Simulation summary

With r²SCAN, we obtain for YGa2 [No. 141] a magnetic moment of 0.0 Bohr magnetons per atom.
With r2SCAN+U, we obtain for Mg2HfTiO6 [No. 146] an atomic volume of 11 Å3/atom.
Calculations on minium (Pb3O4) with DD-r2SCANH with spin-orbit coupling yield a DD-r²SCANH direct–fundamental gap difference Eg,dir − Eg of 0.05 eV.
With r²SCAN, we obtain for the (40-1) surface of BaTi3O7 [C2/m] a surface energy γ of 0.7 J/m2.